First-principles data

Q: What does DFT-HSE06 give for a complex of one oxygen vacancy and one added hydrogen atom near the boundary between an amorphous Al2O3 film and bixbyite-phase In2O3(001) (located in bixbyite-type In2O3 at a distance of 4.7 Å from interface 1) (remark: one site in one model; the passivant doesn't stay bonded at the defect; its depth differs with its charge; this method missed its lab check)?
A: The transition level above valence band of bixbyite In2O3 (+3/+1) is 2.16 eV.